According to r2SCAN+rVV10, the reaction O-H* + HfCp(OMe)3 → O-Hf(C5H5)(OMe)2* + MeOH (HfCp(OMe)3 = (cyclopentadienyl)trimethoxohafnium) on amorphous SiO₂ surface with an OH density of 4.1 nm⁻² (simulation cell cross-section 1.45 nm²) (remark: one patch of a glass that a learned potential made; the slab has a lower form) has a newly formed Hf-O bond length in the product of 1.96 Å.